Calculated properties

r²SCAN run on reduced-density amorphous InGaZnO4 (ρ = 4.75 g cm⁻³), O atom (bonded to 3 In and 1 Zn; 3.28 Å from the defect) at interstitial H (charge +1; as a hydroxyl; nearest metals In at 2.5 Å, In at 2.6 Å, In at 2.7 Å, Zn at 2.9 Å and Ga at 3.2 Å) (remark: not checked against measurements; a learned potential made the glass; without the cell's charged background, about 0.2 eV higher per unit of positive charge; with the core hole its sign may differ) finished: O 1s XPS binding energy shift (initial-state approximation) referenced to the mean of all O sites in the defect-free film = 0.51 eV, initial-state O 1s core-level binding energy shift relative to the same atom in the defect-free structure = 0.46 eV